DFT results

Task: estimate the LAK on r²SCAN geometries result for an O atom (bonded to 2 Ga and 1 Zn at 1.83 to 1.92 Å) in amorphous InGaZnO$_{4}$ cooled from the melt at 270 K/ps (defect-free, melt-quenched sample 3) (remark: such values missed their lab check; a learned potential made the glass).
Answer: NQCC C_Q for ¹⁷O 5.23 MHz

Q: What does r2SCAN give for an O atom (bonded to 3 In and 1 Ga; 2.76 Å from the defect) at an O vacancy holding one H (charge -1; as H on metal; the missing O was bonded to 3 In and 1 Zn; nearest metals In at 1.9 Å, In at 2.2 Å, In at 2.2 Å, In at 2.4 Å and Zn at 2.9 Å) in a-InGaZnO (In:Ga:Zn = 4:2:3) (remark: such values missed their lab check; a learned potential made the glass; it may ionize in a larger cell; metals trap two of the electrons, and in HSE06 such forms are almost never as stable as charge +1)?
A: The NQCC C_Q for ¹⁷O is 2.05 MHz and the EFG asymmetry parameter η is 0.56.